Simulation summary

Task: estimate the HSE06 result for hafnium silicate in F-43m (+2.4% [110] uniaxial strain, lateral dimensions fixed).
Answer: calculated direct band gap 6.222 eV

Task: estimate the SOGGA result for ordered Ba0.5Ca0.5Ta0.5Nb0.5O3 in F-43m (under uniaxial strain of +3% in the [001] direction).
Answer: N(E) within ~0.2 eV of EF 0.253 states/eV per atom, E(ε) − E(0) 11.08 meV per atom and σ_uniaxial (tensile > 0) 8.932 GPa